* Hg2Zn3S4Se (space group Cm), Cl substituting for S (site 3 of 4), 1 in 20: LDA (remark: doubtful: it includes the strain energy of another functional's geometry) substitution energy 0.40 eV
* In3Al2P4Sb (space group R3m), (11-20) surface, 4.1 Å film: PBEsol ionization energy 5.48 eV
* TiSiO4 (titanium orthosilicate) (space group P6_3mc), neutral missing Ti atom (VTi), calculated in a cell of 36 atoms: r2SCAN mean outward shift of the defect site's first shell of neighbours 0.012 Å, largest shift of a host atom 0.085 Å
* SrPb2Se3 (space group C2/m): MACE-MPA-0 (machine-learned potential) volume 30.7 Å³/atom
* SrRu2Ga5 (space group C2/m): r2SCAN density of states within about 0.4 eV of the Fermi level 0.507 states/eV per atom
* MoW7N8 (space group Imm2): HSE06 (remark: doubtful: it includes the strain energy of another functional's geometry) energy of mixing from MoN and WN in the P63/mmc structure 8.398 meV/atom
* NbW2Mo(1 1 0) (space group Fm-3m), slab thickness = 6.7 Å: HSEsol+SOC calculated band gap 0.00 eV
* CuIn5 (space group I4/mcm), Cu-site Fe (FeCu), on 1 of 4 sublattice sites: PBEsol (remark: doubtful) substitution energy 0.21 eV
* TaSn4S7Se3 (space group P3m1): rVV10 density of states within about 0.4 eV of the Fermi level 0.214 states/eV per atom
* RuB2 (space group Pmmn), In substituting for Ru, 1 in 8: r2SCAN substitution energy 5.18 eV
* GdPdSb2 (space group P4/nmm): PET-OMat-S (machine-learned potential) volume 24.0 Å³/atom
* TiNbO4 (space group Pmma), neutral O vacancy (next to 3 Ti), 24-atom cell: r2SCAN density of states within about 0.4 eV of the Fermi level 0.323 states/eV per atom, spin polarisation near the Fermi level 69.91 %, net spin moment of the cell 3.972 μB, largest spin moment on one atom 0.439 μB
* LaSbP2 (space group Cm), La-site Ba (BaLa), dopant: Ba, 16.7%: HSE06 calculated gap between filled and empty levels 0.000 eV
* Zr3TiTe8 (space group C2/m), neutral Te vacancy (site 1 of 4), 24-atom cell, from the pure elements: HSE06+D3(BJ) (remark: doubtful: it includes the strain energy of another functional's geometry) formation energy 3.13 eV
* Mn2AuC (space group R-3m): r2SCAN+rVV10 formation energy -0.17 eV/atom
* Al4N2PAs (space group P3m1), neutral Li interstitial, 32-atom cell: EV93 density of states within about 0.4 eV of the Fermi level 0.125 states/eV per atom